Crystal; Symmetry; Functional; Remark; Result
Pt2CuAu; R-3m; r²SCAN; metallic, and in good metals electrons carry most of the heat; "ratio of bulk to shear moduli (K/G) 3.69; longitudinal sound velocity vL 3.99 km s⁻¹; S-wave velocity VS 1.78 km s⁻¹; mean sound speed 2.01 km s⁻¹; characteristic Debye temperature Θ 243 K; amorphous limit of the lattice thermal conductivity 0.69 W/m-K"
La2FeIr3P4; P-4m2; r²SCAN; -; "density of states at the Fermi energy including spin-orbit interaction 0.49 per eV per atom; cohesive energy including spin-orbit coupling 5.56 eV/atom"
VCoIrAl; F-43m; r²SCAN; -; "d ln M/d ln V 0.23; bulk modulus of elasticity 226 GPa"
ordered Sr0.75Ca0.25F2; I4/mmm; r²SCAN; -; calculated electronic band gap 7.62 eV